TaNbP2O10 (No. 99) was studied in MACE-MPA-0 (machine-learned potential), where its formation energy from the elements equals -2.68 eV atom⁻¹. Within DFT (LDA), InGaNAs (No. 156) (remark: doubtful: it includes the strain energy of another functional's geometry) is found to have a formation energy from the elements of -0.20 eV atom⁻¹.